Computed values

| compound | symmetry | case | theory | remark | result |
|---|---|---|---|---|---|
| Pca2₁ Hf<sub>0.5</sub>Zr<sub>0.5</sub>O<sub>2</sub> with 12.5% Ti on the cation sites | - | (111) film at +2% biaxial strain, one quasi-random Hf14Zr14Ti4O64 cell, uniform polarization reversal with oxygen crossing the cation planes, through Pbcm | LDA | not checked against measurements | switching barrier 136.8 meV per formula unit; energy of the reversed state relative to the start, with the dopants left in place 3.2 meV per formula unit; spontaneous polarization (half the charge switched along c) 73.5 μC/cm² |
| decomposition of Rh(CH<sub>2</sub>CHCH<sub>2</sub>)(CO)<sub>2</sub>* to Rh(CH<sub>2</sub>CHCH)(CO)<sub>2</sub>* + H* on the Al/Rh termination of RhAl(110) in the presence of preadsorbed aluminum (15.8 atoms/nm²) | - | 1.01 nm² cell | rev-vdW-DF2 | the surface itself rearranges | C-H distance in the transition state (breaking bond) 1.72 Å; magnitude of the transition state's imaginary frequency (rigid slab) 852 cm-1; zero-point correction to the forward barrier -0.16 eV |
| elementary step SiCl2CH2CHCH2* → SiClCH2CHCH2* + Cl* at the Co/Si-terminated (110) surface of CoSi2 | - | - | harmonic transition-state theory on r²SCAN+rVV10//rev-vdW-DF2 | the same calculation in rev-vdW-DF2 missed its lab check on barriers; the surface itself rearranges | log10 of the backward rate constant in s⁻¹ (300 °C, per site at unit coverages) 12.2 |
| amorphous mixed oxide of indium, gallium and zinc in the atomic proportions 3:1:1 | - | O atom (bonded to 3 In; 3.79 Å from the defect) at interstitial H (charge -1; as a hydroxyl; nearest metals In at 2.7 Å, In at 2.7 Å, In at 2.7 Å, In at 2.8 Å and Ga at 3.1 Å) | HSE06 on r²SCAN geometries | such values missed their lab check; a learned potential made the glass; metals trap two of the electrons, and in HSE06 such forms are almost never as stable as charge +1; includes a lasting rearrangement of the glass | quadrupole coupling C_Q of ¹⁷O 6.17 MHz |
| reaction cyclo[C(CHCH2)CHCHCHCH]* → cyclo[C(CCH2)CHCHCHCH]* + H* on Ni-terminated δ-Ni2Si(100) (axes b < a < c) precovered with 15.3 Si per nm² | - | 1.05 nm² cell | harmonic transition-state theory on optB88-vdW//rev-vdW-DF2 | the same calculation in rev-vdW-DF2 missed its lab check on clean surfaces' barriers; the barrier may be too high, as the path starts above the reactants' lowest state | log10 of the forward rate constant in s⁻¹ (200 °C) -3.6; log10 of the forward rate constant in s⁻¹ (300 °C) -0.6; log10 of the forward rate constant in s⁻¹ (400 °C) 1.4 |
| SiHMe3 adsorbed on bare In0.5Ga0.5As(110) | - | coverage 0.69 per nm², intact | ωB97M-V//r²SCAN+rVV10 | the same calculation in r2SCAN+rVV10 missed its lab check; the alloy is an ordered stand-in | adsorption energy (negative if bound) -0.73 eV |
| a-La<sub>2</sub>Si<sub>2</sub>O<sub>7</sub> | - | reaction Si-O + HF → Si-F + H-O of one molecule with one Si-O bond, at one 1.61 Å bond picked as typical, with the attacked Si bonded to 4 O, and the leaving O to 1 Si and 3 La at angles of 94°, 96° and 145° to the bond | r²SCAN on r²SCAN+rVV10 geometries | not checked against measurements; a learned potential made the glass; other bonds change too; the search is unsure in glasses with a metal | energy of the molecule beside the bond before it reacts (relative to the free gas and the empty glass) -0.45 eV |
| zinc-blende BN | - | silicon incorporated on the boron sublattice next to silicon incorporated on the boron sublattice, charge 0, atom: Si with 4 N at 1.71 to 1.81 Å and 1 Si at 2.18 Å, part of the defect | PBEsol ΔSCF on r²SCAN geometries | such values missed their lab check; the frozen core may make Si's shifts 10 to 20% too large | core-level Si 2p binding-energy shift (relative to Si on B's site at charge +1) -2.23 eV |
| Ga on Al's site near the interface of amorphous Al2O3 on amorphous InGa3Zn2O8 | - | 0.3 Å into the amorphous Al2O3 from interface 2, at a site bonded to 4 O | HSE06 | one site in one model; a metastable level; the glass itself may hold the carrier; this method missed its lab check | transition level above valence band of amorphous InGa3Zn2O8 (+1/0) 0.83 eV; transition level below conduction band of amorphous InGa3Zn2O8 (+1/0) 2.03 eV; transition level above valence band of amorphous Al2O3 (+1/0) 0.46 eV; transition level below conduction band of amorphous Al2O3 (+1/0) 4.98 eV |
| gallium substituting for hafnium near the interface of amorphous HfO<sub>2</sub> on amorphous InGa<sub>3</sub>Zn<sub>2</sub>O<sub>8</sub> | - | 1.9 Å into the amorphous HfO2 from interface 1, at a site bonded to 6 O | r2SCAN | one site in one model; a metastable level in HSE06; the same calculation in HSE06 missed its lab check | transition level above valence band of amorphous InGa3Zn2O8 (0/-1) 0.80 eV |
| a-Si<sub>4</sub>O<sub>5</sub>N<sub>2</sub> | - | reaction Si-N + HCl → Si-Cl + H-N of one molecule with one Si-N bond, at one 1.73 Å bond picked as typical, with the attacked Si bonded to 2 O and 2 N, and the leaving N to 3 Si at angles of 123° and 125° to the bond | PBE0-D3(BJ) on r²SCAN+rVV10 geometries | the same calculation in r2SCAN+rVV10 missed its lab check on reaction energies; a learned potential made the glass; the attacked bond doesn't fully break | reaction energy (from the free gas and the empty glass, negative if favourable) 0.33 eV |
| Ge-I | - | substitutional bismuth atom next to a substitutional carbon atom, in its lowest form at each charge | HSE06 | - | lowest principal value of the elastic dipole (positive if it expands the crystal) (charge +1, Fermi level at the valence band top) -5.2 eV; middle principal value of the elastic dipole (positive if it expands the crystal) (charge +1, Fermi level at the valence band top) -5.2 eV; highest principal value of the elastic dipole (positive if it expands the crystal) (charge +1, Fermi level at the valence band top) -3.1 eV |
| hexagonal La2O3 | P-3m1 | Al on La's site next to interstitial O, charge -2 | r2SCAN | - | Bader charge of O (one atom 5.5 Å from the defect's centre) -1.41 e; Bader charge of La (mean over 2 atoms 6.3 Å from the defect's centre) 2.07 e |
| amorphous In-Zn oxide (In:Zn = 1:5) | - | O atom (neighbours Zn at 1.90 Å (which has 4 O), Zn at 1.96 Å (4 O), Zn at 1.98 Å (3 O), Zn at 2.01 Å (4 O); H at 2.27 Å; 2.27 Å from the defect) at interstitial H (charge -1; as H on metal; nearest metals Zn at 1.6 Å, Zn at 1.7 Å, Zn at 2.4 Å, Zn at 2.5 Å and In at 3.1 Å) | r²SCAN ΔSCF | not checked against measurements; a learned potential made the glass; usually not the lowest form at this charge; without the cell's charged background, about 0.2 eV higher per unit of positive charge | core-level O 1s binding-energy shift (relative to its element's mean in the defect-free film) 0.12 eV |
| reaction Rh(CH2CHCHCH2)(Cp)* → Rh(Cp)* + CH2CHCHCH2* on Rh(211) | - | - | harmonic transition-state theory on rev-vdW-DF2 | this method missed its lab check on barriers; an adsorbate's ring lies on the surface, and has nearly left its metal; DFT didn't follow the whole path | log10 of the backward rate constant in s⁻¹ (300 °C, per site at unit coverages) 0.8 |
| amorphous In-Zn mixed oxide with a molar In-to-Zn ratio of 1:1 | - | In atom (neighbours O at 2.15, 2.19, 2.20, 2.24 and 2.28 Å; H at 1.91 Å; nearest metal Zn at 3.14 Å; 1.91 Å from the defect) at an O vacancy holding two H (charge +2; as one H on metal and a hydroxyl; the missing O was bonded to 3 In; nearest metals In at 1.9 Å, In at 2.3 Å, In at 2.7 Å, Zn at 3.3 Å and Zn at 3.4 Å) | HSE06 on r²SCAN geometries | such values missed their lab check, which had only other elements; a learned potential made the glass; includes a lasting rearrangement of the glass; the sign means little, as η is near 1 | quadrupole coupling C_Q of ¹¹⁵In 135 MHz; field-gradient asymmetry η 0.99 |